Computed values

When AgMn2TlO4 (space group P63/mmc, No. 194) is calculated with PBE+U, the total magnetic moment per atom is 0.96 μB/atom. Experimentally, unstrained SrRuO3 (orthorhombic) has a saturation moment per atom of 0.28 μB (low temperature). When tetragonal SrRuO3 (space group I4/mcm, No. 140) (-1.6% biaxial strain in the (001) plane) is calculated with PBEsol, the total magnetic moment per atom is 0.32 μB/atom. We ran PBEsol on Mn2CoNi (space group Pmmm, No. 47) (+1.5% biaxial strain in the (100) plane) and found that its total magnetic moment per atom is 0.25 μB/atom. When BaFe2Se4 (space group P6322, No. 182) is calculated with LAK, the total magnetic moment per atom is 0.00 μB/atom. When BiMn2ScO6 (space group R3, No. 146) (-1.6% biaxial strain in the (0001) plane) is calculated with HSE06, the total magnetic moment per atom is 0.80 μB/atom. We ran r2SCAN on CeYNi6B4 (space group P6/mmm, No. 191) and found that its total magnetic moment per atom is 0.11 μB/atom. We ran PBE+U on BaCr4O9 (space group P-6c2, No. 188) and found that its total magnetic moment per atom is 0.57 μB/atom. We ran HSE06 on NdSH (space group P4/nmm, No. 129) and found that its total magnetic moment per atom is 1.00 μB/atom. We ran PBE+U on KMnSbO4 (space group R-3) and found that its total magnetic moment per atom is 0.00 μB/atom. We ran rVV10 on orthorhombic FeSe (space group Cmme, No. 67) (-1.5% biaxial strain in the (001) plane) and found that its total magnetic moment per atom is 0.00 μB/atom. When Mn2AlB2 MAB phase (space group Cmmm) is calculated with LDA, the total magnetic moment per atom is 0.12 μB/atom. We ran PW91 on CrMoN2 (space group P-3m1, No. 164) (on the lattice of NbMoN2) and found that its total magnetic moment per atom is 0.33 μB/atom. We ran PBE+U on PbCr2O4 (space group Ama2) and found that its total magnetic moment per atom is 0.86 μB/atom. We ran PBE on HfV3N4 (space group Cmmm) (remark: doubtful) and found that its total magnetic moment per atom is 0.17 μB/atom. When CuMnO2 (space group C2/m) (+1.5% uniaxial strain along [010]) is calculated with PBEsol, the total magnetic moment per atom is 1.00 μB/atom. We ran LDA on Hg4Cr2As3I3 (space group Pm, No. 6) (-0.75% biaxial strain in the (100) plane) and found that its total magnetic moment per atom is 0.66 μB/atom.